DFT results

1. amorphous InGaZnO4, O atom (bonded to 2 In and 1 Ga; to 3 In and 1 Ga without the defect; 3.59 Å from the defect) at interstitial H (charge -1; as a hydroxyl; nearest metals Ga at 2.5 Å, Ga at 2.7 Å, In at 2.7 Å, Zn at 2.7 Å and Ga at 2.8 Å): r²SCAN (remark: not checked against measurements; a learned potential made the glass; it may ionize in a larger cell; metals trap two of the electrons, and in HSE06 such forms are almost never as stable as charge +1; includes a lasting rearrangement of the glass; without the cell's charged background, about 0.2 eV higher per unit of positive charge; with the core hole its sign may differ) initial-state O 1s binding-energy shift (relative to its element's mean in the defect-free film) 0.10 eV, initial-state O 1s binding-energy shift (relative to the same atom without the defect) -0.35 eV
2. amorphous phase of In-Ga-Zn-O with 3:1:1 cation stoichiometry, O atom (bonded to 2 In, 1 Ga and 1 Zn; 3.92 Å from the defect) at interstitial H (charge -1; as H on metal; nearest metals In at 1.9 Å, In at 2.1 Å, In at 2.9 Å, In at 3.2 Å and In at 3.7 Å): r²SCAN (remark: not checked against measurements; a learned potential made the glass; usually not the lowest form at this charge; includes a lasting rearrangement of the glass; without the cell's charged background, about 0.2 eV higher per unit of positive charge; with the core hole its sign may differ) initial-state O 1s binding-energy shift (relative to its element's mean in the defect-free film) -0.15 eV, initial-state O 1s binding-energy shift (relative to the same atom without the defect) -0.09 eV
3. amorphous ternary oxide containing indium and zinc in a mole ratio of 1 to 1, O atom (bonded to 4 In; 3.99 Å from the defect) at interstitial H (charge -1; as a hydroxyl; nearest metals In at 2.3 Å, In at 2.7 Å, Zn at 2.8 Å, In at 2.8 Å and Zn at 3.0 Å): r²SCAN (remark: not checked against measurements; a learned potential made the glass; it may ionize in a larger cell; metals trap two of the electrons, and in HSE06 such forms are almost never as stable as charge +1; includes a lasting rearrangement of the glass; without the cell's charged background, about 0.2 eV higher per unit of positive charge; with the core hole its sign may differ) initial-state O 1s binding-energy shift (relative to its element's mean in the defect-free film) 0.19 eV, initial-state O 1s binding-energy shift (relative to the same atom without the defect) -0.22 eV
4. amorphous ternary oxide containing gallium and zinc in a mole ratio of 1 to 5, O atom (bonded to 1 Ga and 3 Zn; 2.61 Å from the defect) at an O vacancy (charge 0; the missing O was bonded to 1 Ga and 3 Zn; nearest metals Zn at 1.3 Å, Zn at 1.6 Å, Zn at 1.8 Å, Ga at 2.3 Å and Zn at 3.3 Å): r²SCAN (remark: not checked against measurements; a learned potential made the glass; with the core hole its sign may differ) initial-state O 1s binding-energy shift (relative to its element's mean in the defect-free film) 0.35 eV, initial-state O 1s binding-energy shift (relative to the same atom without the defect) 0.08 eV
5. amorphous phase of In-Ga-Zn-O with 1:4:1 cation stoichiometry, O atom (bonded to 2 In and 2 Ga; 2.50 Å from the defect) at an O vacancy holding one H (charge -1; as H on metal; the missing O was bonded to 1 In and 2 Ga; nearest metals Ga at 1.7 Å, In at 1.8 Å, Ga at 2.3 Å, Ga at 3.2 Å and Ga at 3.3 Å): r²SCAN (remark: not checked against measurements; a learned potential made the glass; metals trap two of the electrons, and in HSE06 such forms are almost never as stable as charge +1; without the cell's charged background, about 0.2 eV higher per unit of positive charge; with the core hole its sign may differ) initial-state O 1s binding-energy shift (relative to its element's mean in the defect-free film) -0.15 eV, initial-state O 1s binding-energy shift (relative to the same atom without the defect) 0.10 eV
6. amorphous phase of In-Ga-Zn-O with 1:3:6 cation stoichiometry, O atom (bonded to 1 In, 1 Ga and 1 Zn; 3.95 Å from the defect) at an O vacancy (charge 0; the missing O was bonded to 1 Ga and 2 Zn; nearest metals Zn at 1.6 Å, Ga at 1.6 Å, Zn at 2.2 Å, Zn at 2.6 Å and Ga at 3.3 Å): r²SCAN (remark: not checked against measurements; a learned potential made the glass; with the core hole its sign may differ) initial-state O 1s binding-energy shift (relative to its element's mean in the defect-free film) -0.36 eV, initial-state O 1s binding-energy shift (relative to the same atom without the defect) -0.02 eV
7. amorphous phase of In-Ga-Zn-O with 1:2:1 cation stoichiometry, O atom (bonded to 1 In and 2 Ga; 3.50 Å from the defect) at an O vacancy holding one H (charge +1; as H on metal; the missing O was bonded to 1 Ga and 3 Zn; nearest metals Zn at 1.7 Å, Zn at 1.9 Å, Zn at 2.1 Å, Ga at 2.7 Å and In at 3.5 Å): r²SCAN (remark: not checked against measurements; a learned potential made the glass; without the cell's charged background, about 0.2 eV higher per unit of positive charge; with the core hole its sign may differ) initial-state O 1s binding-energy shift (relative to its element's mean in the defect-free film) -0.72 eV, initial-state O 1s binding-energy shift (relative to the same atom without the defect) 0.12 eV
8. amorphous Ga2O3, O atom (bonded to 3 Ga; 3.24 Å from the defect) at interstitial H (charge +1; as a hydroxyl; nearest metals Ga at 2.3 Å, Ga at 2.4 Å, Ga at 2.4 Å, Ga at 2.8 Å and Ga at 3.0 Å): r²SCAN (remark: not checked against measurements; a learned potential made the glass; without the cell's charged background, about 0.2 eV higher per unit of positive charge; with the core hole its sign may differ) initial-state O 1s binding-energy shift (relative to its element's mean in the defect-free film) 0.38 eV, initial-state O 1s binding-energy shift (relative to the same atom without the defect) 0.13 eV
9. amorphous phase of In-Ga-Zn-O with 2:1:1 cation stoichiometry, O atom (bonded to 2 In and 2 Zn; 3.81 Å from the defect) at interstitial H (charge +1; as a hydroxyl; nearest metals Zn at 2.5 Å, In at 2.6 Å, In at 2.7 Å, In at 2.9 Å and In at 3.2 Å): r²SCAN (remark: not checked against measurements; a learned potential made the glass; without the cell's charged background, about 0.2 eV higher per unit of positive charge; with the core hole its sign may differ) initial-state O 1s binding-energy shift (relative to its element's mean in the defect-free film) 0.10 eV, initial-state O 1s binding-energy shift (relative to the same atom without the defect) 0.10 eV
10. amorphous In-Ga oxide (In:Ga = 1:5), O atom (bonded to 3 Ga; 3.58 Å from the defect) at interstitial H (charge -1; as H on metal; nearest metals Ga at 1.6 Å, Ga at 2.6 Å, Ga at 3.1 Å, Ga at 3.2 Å and Ga at 3.3 Å): r²SCAN (remark: not checked against measurements; a learned potential made the glass; usually not the lowest form at this charge; without the cell's charged background, about 0.2 eV higher per unit of positive charge; with the core hole its sign may differ) initial-state O 1s binding-energy shift (relative to its element's mean in the defect-free film) 0.62 eV, initial-state O 1s binding-energy shift (relative to the same atom without the defect) -0.11 eV
11. amorphous phase of In-Ga-Zn-O with 2:1:2 cation stoichiometry, O atom (bonded to 2 In and 1 Zn; 3.37 Å from the defect) at interstitial H (charge -1; as a hydroxyl; nearest metals Zn at 2.3 Å, In at 2.5 Å, Zn at 2.5 Å, In at 2.6 Å and Ga at 2.7 Å): r²SCAN (remark: not checked against measurements; a learned potential made the glass; it may ionize in a larger cell; metals trap two of the electrons, and in HSE06 such forms are almost never as stable as charge +1; includes a lasting rearrangement of the glass; without the cell's charged background, about 0.2 eV higher per unit of positive charge; with the core hole its sign may differ) initial-state O 1s binding-energy shift (relative to its element's mean in the defect-free film) -0.38 eV, initial-state O 1s binding-energy shift (relative to the same atom without the defect) -0.13 eV
12. amorphous phase of In-Ga-Zn-O with 5:1:6 cation stoichiometry, O atom (bonded to 4 In; 3.67 Å from the defect) at interstitial H (charge +1; as a hydroxyl; nearest metals Zn at 2.6 Å, Zn at 2.6 Å, In at 2.6 Å, Zn at 2.8 Å and Zn at 2.8 Å): r²SCAN (remark: not checked against measurements; a learned potential made the glass; includes a lasting rearrangement of the glass; without the cell's charged background, about 0.2 eV higher per unit of positive charge; with the core hole its sign may differ) initial-state O 1s binding-energy shift (relative to its element's mean in the defect-free film) 0.49 eV, initial-state O 1s binding-energy shift (relative to the same atom without the defect) -0.04 eV